First-principles data

HfO2 (hafnium dioxide) (Pca2_1), defect pair of the O vacancy and a Sr dopant on a Hf site (V_O–Sr_Hf), lowest formation energy configuration for each q / DD-r2SCAN (remark: the supercell may bias an open shell's anisotropy; not checked against measurements) / dE_f/dε_∥ ((001) biaxial strain, tension positive, charge state -1, E_F = E_VBM): -157 meV/% / strain sensitivity of the charged-state formation energy at the VBM, q = -1, uniaxial tensile stress along [100], signed per unit tensile strain: -37 meV/%
C (carbon) (Fd-3m), defect pair of substitutional Sn and substitutional Mg (Sn_C–Mg_C), lowest formation energy configuration for each q / DD-r2SCAN / lowest eigenvalue of the elastic dipole tensor in charge state -1, with the Fermi level at the VBM (positive for lattice expansion): 29.0 eV / second-largest principal value of the elastic dipole tensor P_ij at q = -1 with the Fermi level at the valence band edge (positive sign for expansion): 73.9 eV / largest principal value of the elastic dipole tensor in charge state -1 with the Fermi level at the VBM (positive for lattice expansion): 108.7 eV